Crystal  Symmetry  System  Method  Remark  Smallest-magnitude principal value of the ⁶⁹Ga hyperfine tensor [MHz]  Middle principal value of A(⁶⁹Ga) by magnitude [MHz]  Largest-magnitude principal value of the ⁶⁹Ga hyperfine tensor [MHz]
beta-Ga2O3  C2/m  interstitial C, charge +1, spin 1/2, about C1 symmetry, nucleus: Ga with 6 O at 1.92 to 2.07 Å, 2.68 Å from the atom with the most spin  HSE06  this charge is never the stable one; the isotropic part lacks core polarization  190  190  207
AsGa  -  Te-vacancy pair (Te_As–Va_Ga), charge -1, spin 1/2, about Cs symmetry, nucleus: Ga with 4 As at 2.45 to 2.48 Å, 2.45 Å from the atom with the most spin, mean of 2 alike  HSE06  sensitive to the k-mesh; the isotropic part lacks core polarization  -27.4  -43.9  -47.5